* MgSe<sub>4</sub>TeZn<sub>4</sub> in Imm2: PET-MAD-S 1.6 (machine-learned potential) (remark: without LO-TO splitting) highest zone-center phonon frequency 329 cm-1
* Cl<sub>4</sub>TeW in P-1: rev-vdW-DF2 (remark: without LO-TO splitting) highest zone-center phonon frequency 369 cm-1